Calculated properties

Q: What does DFT-r2SCAN give for Ba6Zn5In (space group Cmmm)?
A: The intensity reflection coefficient at 450 nm is 66 %, the intensity reflection coefficient at 550 nm is 62 %, the intensity reflection coefficient at 633 nm is 57 % and the intensity reflection coefficient at 650 nm is 56 %.

Q: What does DFT-r2SCAN give for ScMgAu₂Ga₂ (space group P-3m1, trigonal)?
A: The intensity reflection coefficient at 450 nm is 48 %, the intensity reflection coefficient at 550 nm is 47 %, the intensity reflection coefficient at 633 nm is 52 % and the intensity reflection coefficient at 650 nm is 53 %.

Task: estimate the DFT-r2SCAN result for Y₂Cu₇In₃ (space group P2/m, monoclinic).
Answer: intensity reflection coefficient at 450 nm 48 %, intensity reflection coefficient at 550 nm 44 %, intensity reflection coefficient at 633 nm 57 % and intensity reflection coefficient at 650 nm 59 %

Q: What does DFT-r2SCAN give for V₂Cr₃Ge (space group P6₃/mmc, hexagonal)?
A: The intensity reflection coefficient at 450 nm is 63 %, the intensity reflection coefficient at 550 nm is 60 %, the intensity reflection coefficient at 633 nm is 60 % and the intensity reflection coefficient at 650 nm is 61 %.

Q: What does DFT-r2SCAN give for Ba3Au4 (space group Cmcm)?
A: The intensity reflection coefficient at 450 nm is 41 %, the intensity reflection coefficient at 550 nm is 50 %, the intensity reflection coefficient at 633 nm is 55 % and the intensity reflection coefficient at 650 nm is 54 %.

Task: estimate the DFT-r2SCAN result for Cu3Au8Al2 (space group Cmmm).
Answer: intensity reflection coefficient at 450 nm 62 %, intensity reflection coefficient at 550 nm 77 %, intensity reflection coefficient at 633 nm 87 % and intensity reflection coefficient at 650 nm 88 %

Q: What does DFT-r2SCAN give for Ca₂Pd (space group Pnma, orthorhombic)?
A: The intensity reflection coefficient at 450 nm is 39 %, the intensity reflection coefficient at 550 nm is 56 %, the intensity reflection coefficient at 633 nm is 67 % and the intensity reflection coefficient at 650 nm is 68 %.

Q: What does DFT-r2SCAN give for Y2Pd3AgGe4 (space group P-4m2)?
A: The intensity reflection coefficient at 450 nm is 42 %, the intensity reflection coefficient at 550 nm is 47 %, the intensity reflection coefficient at 633 nm is 59 % and the intensity reflection coefficient at 650 nm is 59 %.